Simulation summary

We ran MACE-MPA-0 (machine-learned potential) on Cd4 O5 Sr1 in C2/m and found that its isotropic shear modulus μ (Hill approximation) is 40.63 GPa, its isotropic Young's modulus in the Voigt–Reuss–Hill (VRH) scheme is 108.1 GPa, its ν$_{H}$ is 0.330, its polycrystalline longitudinal elastic wave velocity v$_{l}$ is 4.737 km/s, its shear sound speed (polycrystalline) is 2.384 km/s and its Debye temperature from elastic constants is 327.6 K.
We ran DFT (r2SCAN) on Al4 Co7 Sn1 in P$\bar{3}$m1 (remark: doubtful) and found that its isotropic shear modulus μ (Hill approximation) is 81.09 GPa, its isotropic Young's modulus in the Voigt–Reuss–Hill (VRH) scheme is 206.7 GPa, its elastic stiffness c11 is 301.9 GPa, its elastic stiffness c12 is 87.27 GPa, its elastic stiffness c13 is 74.61 GPa and its elastic stiffness c33 is 300.0 GPa.
When Co1 Pt3 in P4/nmm is calculated with PET-OMat-S (machine-learned potential), the isotropic shear modulus μ (Hill approximation) is 65.02 GPa, the isotropic Young's modulus in the Voigt–Reuss–Hill (VRH) scheme is 177.7 GPa, the elastic stiffness c11 is 363.4 GPa, the elastic stiffness c12 is 127.1 GPa, the elastic stiffness c13 is 186.6 GPa and the elastic stiffness c33 is 268.8 GPa.
We ran vdW-DF3-opt2 on SrCa2N2 in P-3m1 and found that its isotropic shear modulus μ (Hill approximation) is 31.12 GPa, its isotropic Young's modulus in the Voigt–Reuss–Hill (VRH) scheme is 81.12 GPa, its elastic stiffness c11 is 125.8 GPa, its elastic stiffness c12 is 52.96 GPa and its elastic stiffness c13 is 51.84 GPa.
We ran MACE-MPA-0 (machine-learned potential) on RuCoPbO6 in P-31c and found that its isotropic shear modulus μ (Hill approximation) is 39.12 GPa, its isotropic Young's modulus in the Voigt–Reuss–Hill (VRH) scheme is 101.4 GPa, its Γ-point frequency of the computational cell's topmost phonon branch is 562.7 1/cm, its energy relative to the ordered P312 structure is -9.564 meV atom⁻¹, its ν$_{H}$ is 0.296 and its polycrystalline longitudinal elastic wave velocity v$_{l}$ is 4.503 km/s.
When Re1 V1 in Imma is calculated with PET-OMat-S (machine-learned potential), the isotropic shear modulus μ (Hill approximation) is 132.1 GPa, the isotropic Young's modulus in the Voigt–Reuss–Hill (VRH) scheme is 340.2 GPa, the ν$_{H}$ is 0.288, the polycrystalline longitudinal elastic wave velocity v$_{l}$ is 5.634 km/s, the shear sound speed (polycrystalline) is 3.074 km/s and the Debye temperature from elastic constants is 422.6 K.
We ran MACE-MPA-0 (machine-learned potential) on Be4 Mg3 S1 Te6 in R3m and found that its isotropic shear modulus μ (Hill approximation) is 23.11 GPa, its isotropic Young's modulus in the Voigt–Reuss–Hill (VRH) scheme is 60.67 GPa, its elastic stiffness c11 is 89.27 GPa, its elastic stiffness c12 is 34.85 GPa, its elastic stiffness c13 is 31.43 GPa and its elastic stiffness c33 is 112.8 GPa.
When Al4 Cu1 Ni1 in P3m1 is calculated with EAM (force field) (remark: doubtful: it relaxed to a cell whose proportions differ from the given one's by over 8%), the isotropic shear modulus μ (Hill approximation) is 32.67 GPa, the isotropic Young's modulus in the Voigt–Reuss–Hill (VRH) scheme is 87.03 GPa, the elastic stiffness c11 is 144.3 GPa, the elastic stiffness c12 is 69.19 GPa, the elastic stiffness c13 is 58.35 GPa and the elastic stiffness c33 is 122.0 GPa.
We ran PET-OMat-S (machine-learned potential) on LaPdGa2Si in I4mm and found that its isotropic shear modulus μ (Hill approximation) is 43.20 GPa, its isotropic Young's modulus in the Voigt–Reuss–Hill (VRH) scheme is 110.8 GPa, its elastic stiffness c11 is 131.5 GPa, its elastic stiffness c12 is 55.41 GPa, its elastic stiffness c13 is 62.65 GPa and its elastic stiffness c33 is 137.2 GPa.
We ran N12 on Li1 Pt1 V1 Zn1 in F$\bar{4}$3m (at the lattice parameters of LiNbPtZn) and found that its isotropic shear modulus μ (Hill approximation) is 57.19 GPa, its isotropic Young's modulus in the Voigt–Reuss–Hill (VRH) scheme is 143.3 GPa, its elastic stiffness c11 is 135.7 GPa, its elastic stiffness c12 is 77.14 GPa, its elastic stiffness c44 is 89.34 GPa and its ν$_{H}$ is 0.253.
When Cd2 Hg1 Te5 Zn2 in I$\bar{4}$m2 is calculated with PET-MAD-S 1.6+D3(BJ) (machine-learned potential), the isotropic shear modulus μ (Hill approximation) is 16.85 GPa, the isotropic Young's modulus in the Voigt–Reuss–Hill (VRH) scheme is 44.83 GPa, the elastic stiffness c11 is 70.24 GPa, the elastic stiffness c12 is 23.03 GPa, the elastic stiffness c13 is 37.31 GPa and the elastic stiffness c33 is 59.96 GPa.
We ran MACE-MPA-0+D3(BJ) (machine-learned potential) on Ga2 Mg1 O6 Sn1 in P$\bar{3}$m1 and found that its isotropic shear modulus μ (Hill approximation) is 36.17 GPa, its isotropic Young's modulus in the Voigt–Reuss–Hill (VRH) scheme is 89.71 GPa, its elastic stiffness c11 is 236.4 GPa, its elastic stiffness c12 is 88.85 GPa, its elastic stiffness c13 is 21.07 GPa and its elastic stiffness c33 is 30.70 GPa.
When Ga1 In2 Sb3 in C2/m is calculated with PET-OMat-S (machine-learned potential), the isotropic shear modulus μ (Hill approximation) is 16.34 GPa, the isotropic Young's modulus in the Voigt–Reuss–Hill (VRH) scheme is 42.21 GPa, the ν$_{H}$ is 0.291, the polycrystalline longitudinal elastic wave velocity v$_{l}$ is 2.902 km/s, the shear sound speed (polycrystalline) is 1.574 km/s and the Debye temperature from elastic constants is 172.4 K.
When Au1 Bi1 Sr1 in P6$_{3}$/mmc is calculated with vdW-DF3-opt2, the isotropic shear modulus μ (Hill approximation) is 23.91 GPa, the isotropic Young's modulus in the Voigt–Reuss–Hill (VRH) scheme is 61.22 GPa, the elastic stiffness c11 is 111.4 GPa, the elastic stiffness c12 is 60.47 GPa, the elastic stiffness c13 is 18.78 GPa and the elastic stiffness c33 is 51.02 GPa.
When Ir1 Rh7 in Fm$\bar{3}$m is calculated with GFN1-xTB (tight binding), the isotropic shear modulus μ (Hill approximation) is 90.24 GPa, the isotropic Young's modulus in the Voigt–Reuss–Hill (VRH) scheme is 234.7 GPa, the elastic stiffness c11 is 305.3 GPa, the elastic stiffness c12 is 141.0 GPa, the elastic stiffness c44 is 96.06 GPa and the ν$_{H}$ is 0.300.
We ran DFT (r2SCAN) on Ca1 Cu1 in P6$_{3}$/mmc and found that its isotropic shear modulus μ (Hill approximation) is 13.78 GPa, its isotropic Young's modulus in the Voigt–Reuss–Hill (VRH) scheme is 36.05 GPa, its elastic stiffness c11 is 68.91 GPa, its elastic stiffness c12 is 33.56 GPa, its elastic stiffness c13 is 15.32 GPa and its elastic stiffness c33 is 37.24 GPa.